Task: estimate the r²SCAN result for interstitial Al in sapphire (Al2O3) (defect charge of +3) (remark: such values missed their lab check).
Answer: initial-state O 1s core-level binding-energy shift relative to the perfect crystal, averaged over 6 atoms 1.9 Å from the defect center 2.08 eV and O 1s binding energy shift relative to defect-free bulk in the initial-state approximation (single atom 3.3 Å from the defect centre) 1.22 eV

Q: What does r²SCAN give for a Rh dopant on a Ga site in monoclinic Ga2O3 (charge state 0, at the Ga site coordinated by 6 O at 1.94–2.07 Å) (remark: such values missed their lab check)?
A: The initial-state O 1s core-level binding energy shift relative to pristine bulk for an atom 2.0 Å from the defect center (3rd highest value among 3 inequivalent site types at that distance) is -0.01 eV, the initial-state chemical shift of the oxygen 1s binding energy with respect to the defect-free host, averaged over 2 atoms 2.0 Å from the defect centre (2nd of 3 environments at that distance in descending order of value) is 0.17 eV, the initial-state O 1s core-level binding-energy shift relative to the perfect crystal (single atom 2.0 Å from the defect center, highest value among 3 inequivalent sites at that distance) is 0.33 eV, the initial-state O 1s core-level binding-energy shift relative to the perfect crystal, averaged over 2 atoms 2.1 Å from the defect center is 0.32 eV and the O 1s binding energy shift relative to defect-free bulk in the initial-state approximation (single atom 3.4 Å from the defect centre) is 0.08 eV.

Q: What does r²SCAN give for a Rh dopant on a Hf site in baddeleyite-type HfO2 (defect charge of -1) (remark: such values missed their lab check)?
A: The oxygen 1s initial-state core-level shift (CLS) in binding energy with respect to the pristine crystal, for the one atom with the lower value among 2 inequivalent types 2.0 Å from the center of the defect is 0.11 eV, the O 1s BE(defective) − BE(pristine), initial state only, single atom, higher-valued of 2 kinds of site at 2.0 Å from the defect centre is 0.34 eV, the oxygen 1s initial-state core-level shift (CLS) in binding energy with respect to the pristine crystal, for the one atom with the lower value among 2 inequivalent types 2.1 Å from the center of the defect is -0.16 eV, the O 1s BE(defective) − BE(pristine), initial state only, single atom, higher-valued of 2 kinds of site at 2.1 Å from the defect centre is 0.09 eV, the oxygen 1s initial-state core-level shift (CLS) in binding energy with respect to the pristine crystal, for the one atom with the lower value among 2 inequivalent types 2.2 Å from the center of the defect is -0.35 eV and the O 1s BE(defective) − BE(pristine), initial state only, single atom, higher-valued of 2 kinds of site at 2.2 Å from the defect centre is -0.21 eV.

Q: What does r²SCAN give for a B dopant on a Si site adjacent to a Sn dopant on a Si site in alpha-quartz O2Si (defect charge of -1) (remark: such values missed their lab check)?
A: The O 1s binding energy shift relative to defect-free bulk in the initial-state approximation (single atom 0.8 Å from the defect centre) is -1.61 eV, the O 1s binding energy shift relative to defect-free bulk in the initial-state approximation (single atom 1.9 Å from the defect centre) is -1.67 eV, the O 1s binding energy shift relative to defect-free bulk in the initial-state approximation (single atom 2.5 Å from the defect centre) is -1.89 eV, the oxygen 1s initial-state core-level shift (CLS) in binding energy with respect to the pristine crystal, for the one atom with the lower value among 2 inequivalent types 2.6 Å from the center of the defect is -1.86 eV, the O 1s BE(defective) − BE(pristine), initial state only, single atom, higher-valued of 2 kinds of site at 2.6 Å from the defect centre is -0.97 eV and the O 1s binding energy shift relative to defect-free bulk in the initial-state approximation (single atom 2.9 Å from the defect centre) is -0.95 eV.

Task: estimate the r²SCAN result for an Al dopant on a Hf site adjacent to an O monovacancy in HfO4Zr (Pc) (polar orthorhombic phase, alternating Hf/Zr (001) layers, charge state -1, O site coordinated by 2 Hf (2.13–2.25 Å) and 2 Zr (2.13–2.26 Å)) (remark: such values missed their lab check).
Answer: oxygen 1s initial-state core-level shift (CLS) in binding energy with respect to the pristine crystal, for the one atom with the lower value among 2 inequivalent types 1.7 Å from the center of the defect -0.49 eV, O 1s BE(defective) − BE(pristine), initial state only, single atom, higher-valued of 2 kinds of site at 1.7 Å from the defect centre -0.35 eV, O 1s binding energy shift relative to defect-free bulk in the initial-state approximation (single atom 1.9 Å from the defect centre) -0.31 eV, oxygen 1s initial-state core-level shift (CLS) in binding energy with respect to the pristine crystal, for the one atom with the lower value among 2 inequivalent types 2.8 Å from the center of the defect -0.37 eV, O 1s BE(defective) − BE(pristine), initial state only, single atom, higher-valued of 2 kinds of site at 2.8 Å from the defect centre -0.26 eV and O 1s binding energy shift relative to defect-free bulk in the initial-state approximation (single atom 2.9 Å from the defect centre) -0.07 eV

Q: What does r²SCAN give for F on O's site next to a vacancy of Zr in monoclinic ZrO2 (P21/c) (charge -3, on the O site with 3 Zr at 2.05 to 2.16 Å) (remark: such values missed their lab check)?
A: The O 1s binding energy shift relative to defect-free bulk in the initial-state approximation (single atom 3.3 Å from the defect centre) is -0.37 eV, the O 1s binding energy shift relative to defect-free bulk in the initial-state approximation (single atom 3.4 Å from the defect centre) is -0.46 eV, the oxygen 1s initial-state core-level shift (CLS) in binding energy with respect to the pristine crystal, for the one atom with the lower value among 2 inequivalent types 3.5 Å from the center of the defect is -0.96 eV, the O 1s BE(defective) − BE(pristine), initial state only, single atom, higher-valued of 2 kinds of site at 3.5 Å from the defect centre is -0.42 eV and the initial-state O 1s core-level binding-energy shift relative to the perfect crystal, averaged over 2 atoms 3.6 Å from the defect center is -0.34 eV.

Task: estimate the r²SCAN result for a F dopant on an O site adjacent to a N dopant on an O site in GaInO4Zn (P2/m) (Ga/Zn row ordering, q = 0, O site (neighbors: 2 Ga at 1.88–2.15 Å, 2 Zn at 1.97 Å) plus O site (neighbors: 2 Ga at 1.89–1.90 Å, 2 Zn at 1.99–2.34 Å)) (remark: such values missed their lab check).
Answer: O 1s binding energy shift relative to defect-free bulk in the initial-state approximation (single atom 3.9 Å from the defect centre) 0.05 eV and O 1s binding energy shift relative to defect-free bulk in the initial-state approximation (single atom 4.1 Å from the defect centre) 0.17 eV